NbPSe (Immm), (100) surface, 6.9 Å film; PBE; density of states within about 0.2 eV of the Fermi level 0.606 states/eV per atom
CaSb2 (calcium diantimonide), film with its surfaces parallel to the (010) planes, about 9 Å thick, with Ba for the outermost Ca; r2SCAN; calculated band gap 0.0 eV
ordered WSe0.25Te1.75 (Cm), Sb incorporated on the Te sublattice (site 4 of 7), 14.3% Sb; rVV10; lattice constant a 29.03 Å; lattice constant b 3.548 Å; lattice constant c 6.135 Å; mean distance from the doped site to its 3 nearest neighbours 2.818 Å; change in volume per atom -0.896 %
MnFeNi (P3m1); PBEsol; lowest optical phonon at the zone centre (negative if imaginary) 124.0 cm⁻¹